rev-vdW-DF2 run on α-cristobalite SiO2(101) with 4.9 NH2 per nm², band of the rock of CH3 bonded to C (mixed with the rock of CH2 bonded to C and N; the 4th highest in wavenumber of 4 such; 2 modes per cell) at the reacting site after the step N-H* + Hf(NEtMe)4 → N-Hf(NEtMe)3* + HNEtMe, 1.6 nm² cell (remark: such values missed their lab check in r2SCAN+rVV10; one of several forms of this termination; the product may have lower forms) finished: ω_harm (intensity-weighted mean) = 774 1/cm
RPBE at r²SCAN's lattice run on beta-Si3N4 (P63/m), C on Si's site next to Mg on Si's site, charge 0, C1 symmetry, local vibrational mode: the 3rd highest of 4 found about its light atoms, mostly of atoms other than the defect's C, in a phonon gap (remark: its lab check passed, but had no case like this; further local modes may be missing) finished: harmonic wavenumber ν̃ = 783 1/cm
GGA-PBEsol run on (2×1)-reconstructed Si(100) surface with each dimer capped by one NH2 and one H and all NH2 on the same side of the row, band of the Si-N stretch of NH2 bonded to Si (mixed with the motion of the slab's own bonds; 2 modes per cell) at the reacting site before the step N-H* + HfCl4 → N-HfCl3* + HCl, computational cell 1.2 nm² in area finished: ω_harm (intensity-weighted mean) = 794 1/cm
r²SCAN+rVV10 run on hydroxylated α-Al2O3(0001) surface with 15.3 bridging OH groups per nm², band of the symmetric C-H stretch of CH3 bonded to C (2 modes per cell) at the reacting site after the step O-H* + Hf(MeCp)2Me(OMe) → O-Hf(MeCp)2(OMe)* + CH4, computational cell 1.4 nm² in area (remark: such values missed their lab check in r2SCAN+rVV10; the product may have lower forms) finished: ω_harm (intensity-weighted mean) = 2998 1/cm, anharmonic wavenumber estimated from a Morse potential = 2867 1/cm, harmonic wavenumber after deuteration (H → D) = 2156 1/cm